First-principles data

compound, system, method, remark, ¹⁷O QCC (C_Q) [MHz]
a-InGaZnO4 model prepared by cooling at 3 K/ps, "O atom (bonded to 2 In and 2 Zn at 2.03 to 2.21 Å), defect-free quenched configuration #5", LAK on r2SCAN geometries, such values missed their lab check; a learned potential made the glass, 2.98